Calculated properties

Compound	Symmetry	Case	Method	Remark	Result
MgPd<sub>7</sub>Te<sub>2</sub>	No. 139	neutral palladium monovacancy (8-fold site), 30-atom supercell, referenced to the pure elements	TM	doubtful: it includes the strain energy of another functional's geometry	formation energy 0.62 eV
Y<sub>2</sub>Sc<sub>2</sub>Sb<sub>3</sub>Te	No. 65	-	HSE	-	calculated band gap 0.00 eV
Ta<sub>4</sub>VGe<sub>3</sub>	No. 140	-	vdW-DF3-opt1	-	calculated band gap 0.00 eV
(010) ordered Ga<sub>0.5</sub>Al<sub>0.5</sub>As<sub>0.25</sub>Sb<sub>0.75</sub> surface	No. 8	8.5 Å thick	r²SCAN	-	electron affinity 4.00 eV
Sr<sub>2</sub>Ag<sub>2</sub>ZrSe<sub>3</sub>S<sub>2</sub>	No. 12	-	HSE	-	density 5.329 g/cm³; mean distance to the nearest neighbour 2.722 Å; lattice constant a 13.34 Å; lattice constant b 3.956 Å; lattice constant c 10.63 Å; β of the conventional cell 119.5 °
MnIr2Al4	R-3m	-	GGA-PBEsol	-	lowest optical phonon at the zone centre (negative if imaginary) 84.21 cm⁻¹
Hf<sub>2</sub>ZrNbN<sub>4</sub>	No. 123	neutral niobium-on-zirconium antisite defect, 32 atoms per supercell	r²SCAN	-	density of states within about 0.4 eV of the Fermi level 0.375 states/eV per atom
Y2ScHf3Ir6	Immm	-	GGA-PBEsol	-	volume 17.6 Å³ per atom